Calculated properties

We ran r2SCAN+rVV10 on SrBa2Cl6 in No. 189 and found that its formation energy per atom is -3.00 eV/atom. We ran r2SCAN+U on CrMgF6 in No. 148 and found that its calculated smallest valence-to-conduction band separation at the same k-point is 1.22 eV. We ran r2SCAN+rVV10 on Ti2O7C2 in No. 10 and found that its wavenumber of the softest optical phonon is 151 cm^-1, its maximum zone-center phonon frequency with LO-TO splitting is 1655 cm^-1, its total hyperbolic bandwidth is 859 cm^-1 and its wavenumber of the lowest infrared-active vibration is 161 cm^-1. We ran DFT (PBEsol) on Mg3PdPt2 in P4/mmm and found that its electron-phonon resistivity at room temperature along the direction of highest conductivity is 2.21 μΩ-cm, its electrical resistivity anisotropy ratio (max/min) is 1.43 and its square-wire resistivity ρ (w = 8 nm, T = 300 K) is 11.6 μΩ-cm. We ran r2SCAN meta-GGA on CaSr3Si2S8 in No. 1 and found that its calculated density is 3.00 g/cm3 and its cohesive energy (E_coh) is 4.67 eV/atom. When AlMo2Nb in No. 131 is calculated with r2SCAN meta-GGA, the calculated density is 8.17 g/cm3, the energy relative to competing phases is 13 meV per atom, the cohesive energy (E_coh) is 5.58 eV/atom and the DOS at E_F is 0.53 per eV per atom. When NbCl3 in No. 189 is calculated with rev-vdW-DF2, the net spin moment is 0.00 μB/atom. When HgAg2SI2 in No. 36 is calculated with DD-r2SCANH with spin-orbit coupling, the calculated VBM–CBM gap is 2.75 eV.